* tetragonal V$_{2}$MnFe [P4/mmm, #123]: r2SCAN with spin–orbit coupling magnetic anisotropy energy density -0.0077 MJ/m³, magnetocrystalline energy -0.0006 meV per magnetic atom
* trigonal CaCrIrO$_{6}$ [P-31c, #163]: r2SCAN with spin–orbit coupling magnetic anisotropy energy density 10.7 MJ/m³, magnetocrystalline energy 3.7 meV per magnetic atom
* orthorhombic Rh$_{3}$B [Cmcm, #63]: r2SCAN with spin–orbit coupling magnetic anisotropy energy density 0.085 MJ/m³, magnetocrystalline energy 0.0085 meV per magnetic atom
* tetragonal Ni$_{5}$Cu$_{2}$Al [I4/mmm, #139]: r2SCAN with spin–orbit coupling magnetic anisotropy energy density -0.22 MJ/m³, magnetocrystalline energy -0.024 meV per magnetic atom
* cubic MnCoRhZn [F-43m, #216]: r2SCAN with spin–orbit coupling magnetic anisotropy energy density 1.22 MJ/m³, magnetocrystalline energy 0.20 meV per magnetic atom
* VPd15Bi4 [P4/mmm]: r2SCAN with spin–orbit coupling magnetic anisotropy energy density -0.043 MJ/m³, magnetocrystalline energy -0.090 meV per magnetic atom
* Ca2CrZrO6 [P21/c]: r2SCAN with spin–orbit coupling magnetic anisotropy energy density 0.13 MJ/m³, magnetocrystalline energy 0.096 meV per magnetic atom
* tetragonal CrCo$_{5}$As [P4/mmm, #123]: r2SCAN with spin–orbit coupling magnetic anisotropy energy density -1.08 MJ/m³, magnetocrystalline energy -0.094 meV per magnetic atom